Simulation summary

compound  theory  remark  reaction energy for separately adsorbed reactants and products [eV]
surface decomposition of AlCl2I* to AlCl2* + I* on the Al termination of Ni2Al3(10-11)  RPBE//rev-vdW-DF2  this method puts whole depositions too far uphill  -0.14